We ran PBEsol on Ga2Al (I4/mmm) (in the unit cell of InGa2) and found that its average DOS within approximately ±0.2 eV of the Fermi level is 0.413 states/eV per atom, its C11 is 29.32 GPa, its C12 is 23.41 GPa, its C13 is 20.76 GPa, its C33 is 26.20 GPa and its C44 is -25.33 GPa.
We ran PBEsol on Co7Rh (P-6m2) ((11-20) biaxial strain, ε = +2.4%) and found that its average DOS within approximately ±0.2 eV of the Fermi level is 0.955 states/eV per atom, its spin polarization around the Fermi energy is -52.94 %, its maximum atom-resolved spin moment is 1.778 μ_B, its energy relative to the unstrained structure is 16.91 meV per atom and its mean in-plane stress (negative in compression) is 10.14 GPa.
We ran vdW-DF on Pd2Si (P63/mmc) (at 15 GPa) and found that its average DOS within approximately ±0.2 eV of the Fermi level is 0.404 states/eV per atom.
When Zr3CdO (Cmcm) is calculated with AM05, the average DOS within approximately ±0.2 eV of the Fermi level is 0.683 states/eV per atom.
We ran r2SCAN on V2NbGe6 (C222) ((010) biaxial strain, ε = -1.5%) and found that its average DOS within approximately ±0.2 eV of the Fermi level is 0.499 states/eV per atom, its energy relative to the unstrained structure is 8.365 meV per atom and its mean in-plane stress (negative in compression) is -5.908 GPa.
When AuPd3Cr (C2/c) (ferromagnetic) is calculated with PBEsol, the average DOS within approximately ±0.2 eV of the Fermi level is 1.196 states/eV per atom, the spin polarization around the Fermi energy is 57.64 % and the maximum atom-resolved spin moment is 3.054 μ_B.
When bct indium (uniaxial strain ∥ [001]: +2%) is calculated with PBEsol, the average DOS within approximately ±0.2 eV of the Fermi level is 0.414 states/eV per atom and the mean magnitude of the group velocity on the Fermi surface is 15.83 10⁵ m/s.
When AlCo5Ni4 (P3m1) is calculated with PBEsol, the average DOS within approximately ±0.2 eV of the Fermi level is 1.057 states/eV per atom, the spin polarization around the Fermi energy is -56.33 % and the maximum atom-resolved spin moment is 1.642 μ_B.
We ran TPSS on Co3Ru3MoTa (P-4m2) (under +2.25% shear between [100] and [001]) and found that its average DOS within approximately ±0.2 eV of the Fermi level is 0.907 states/eV per atom.
When CoCr8 (I4/mmm) (uniaxial strain ∥ [100]: +2.4%) is calculated with PBEsol, the average DOS within approximately ±0.2 eV of the Fermi level is 0.995 states/eV per atom, the spin polarization around the Fermi energy is 14.25 %, the maximum atom-resolved spin moment is 1.328 μ_B, the energy relative to the unstrained structure is 6.636 meV per atom and the uniaxial stress (tension positive) is 7.828 GPa.
We ran LAK on RhCa2O4 (I4/mmm) and found that its average DOS within approximately ±0.2 eV of the Fermi level is 0.300 states/eV per atom, its spin polarization around the Fermi energy is -92.35 % and its maximum atom-resolved spin moment is 0.636 μ_B.
We ran PBEsol on W3Pt (Pm-3n) and found that its average DOS within approximately ±0.2 eV of the Fermi level is 0.869 states/eV per atom.
We ran LDA on InPd2Hf (P4/mmm) and found that its average DOS within approximately ±0.2 eV of the Fermi level is 0.505 states/eV per atom and its mean magnitude of the group velocity on the Fermi surface is 4.067 10⁵ m/s.
When Ti2Co4AgIr (P4/mmm) is calculated with PBEsol, the average DOS within approximately ±0.2 eV of the Fermi level is 0.987 states/eV per atom.
When Mo2WSi2C5 (P3m1) is calculated with LDA, the average DOS within approximately ±0.2 eV of the Fermi level is 0.530 states/eV per atom.
We ran PBEsol on SnPt5P (P4/mmm) and found that its average DOS within approximately ±0.2 eV of the Fermi level is 0.359 states/eV per atom, its VRH shear modulus G is 43.95 GPa, its Young's modulus (Voigt–Reuss–Hill average) is 123.9 GPa, its C11 is 296.9 GPa, its C12 is 246.9 GPa and its C13 is 163.1 GPa.